## Zn3MgSSe3 in Cm, neutral Mg_Zn (site 1 of 3), supercell of 32 atoms
HSE06 hybrid DFT results
calculated largest eigenvalue gap in the neighborhood of the Fermi level: 2.921 eV
calculated HOMO-LUMO gap: 2.921 eV

## RhIr2Cr in I4/mmm, (100) facet, film thickness 7.5 Å
r2SCAN meta-GGA results
remark: doubtful: it includes the strain energy of another functional's geometry
surface energy σ: 2.9 J m-2

## AuPb2I7 in P-1
r2SCAN+SOC results
direction-averaged hole mass m_h (harmonic mean): 1.468 m_e

## Ru4LaB4 in P4_2/n, Ce_La, 1 out of 4
vdW-DF2 results
substitution energy E_sub: -0.2 eV